Within r2SCAN, perovskite barium tin oxide is found to have a dE_g/dT near 300 K (fixed lattice, r2SCAN phonons) of -0.172 meV/K.